First-principles data

[r2SCAN+U] BaTi4O6 (P4/mmm, no. 123): calculated min. direct gap = 0.37 eV
[hybrid DFT (HSE06)] BaSi3O4 (P-62c, no. 190): calculated min. direct gap = 2.47 eV, calculated E_g^SOC = 2.19 eV
[r2SCAN+rVV10] MgBeSn2As4 (I-42m, no. 121): calculated min. direct gap = 0.56 eV
[hybrid DFT (HSE06)] dithallium oxide (R-3m, no. 166): calculated min. direct gap = 1.20 eV, calculated E_g^SOC = 0.96 eV
[hybrid DFT (HSE06)] WO2F2 (Pmc21): calculated min. direct gap = 4.80 eV
[hybrid DFT (HSE06)] anti-Ruddlesden-Popper Ca4Sb2O (I4/mmm): calculated min. direct gap = 1.84 eV, calculated E_g^SOC = 1.34 eV
[hybrid DFT (HSE06)] CdBeS2 (I-42d, no. 122): calculated min. direct gap = 3.53 eV
[hybrid DFT (HSE06)] layered perovskite strontium pyroniobate (Cmc21, no. 36): calculated min. direct gap = 4.41 eV, crystallographic density D_x = 5.15 g/cm³, E_compound − E_competing phases = -18 meV atom⁻¹; vs lab value: band gap 3.9 eV (layered perovskite), density 5.206 g/cm³ (from XRD lattice parameters)
[hybrid DFT (HSE06)] Cu3VSe4 (I-42m): calculated min. direct gap = 0.99 eV, calculated E_g^SOC = 0.56 eV
[hybrid DFT (HSE06)] ScSbSe3 (R3m, no. 160): calculated min. direct gap = 1.14 eV
[hybrid DFT (HSE06)] Tl2BaSe2 (R-3m, no. 166): calculated min. direct gap = 2.13 eV
[hybrid DFT (HSE06)] ScSiO3 (P-31m, no. 162): calculated min. direct gap = 4.64 eV
[hybrid DFT (HSE06)] SrAg2GeSe4 (I222, no. 23): calculated min. direct gap = 0.85 eV, calculated E_g^SOC = 0.78 eV
[hybrid DFT (HSE06)] SrSn3Te4 (R-3m, no. 166): calculated min. direct gap = 0.77 eV
[hybrid DFT (HSE06)] KBiO2 (C2/c): calculated min. direct gap = 2.87 eV, calculated E_g^SOC = 2.83 eV, crystallographic density D_x = 5.90 g/cm³, E_compound − E_competing phases = -37 meV atom⁻¹
[hybrid DFT (HSE06)] AgZnGaS3 (Cm, no. 8): calculated min. direct gap = 1.98 eV, calculated E_g^SOC = 1.93 eV